DFT results

6-cation-layer unsupported (112) slab of anatase TiO₂ (space group I41/amd), after adsorption of 3 HF per 29 Å² on each of the two surfaces; PBEsol on r²SCAN+rVV10 geometries (remark: not checked against measurements; these methods wrongly put other TiO2 phases below rutile); total energy minus the energies of bulk rutile (P42/mnm) and isolated HF at 0 K -378.6 meV per cation; relative energy of the corresponding bulk phase (bulk rutile, P42/mnm, taken as zero) -63.4 meV per cation